First-principles data

orthorhombic AgCd2AlSe4 [#31]
functional: r2SCAN meta-GGA
enthalpy of formation: -0.75 eV/atom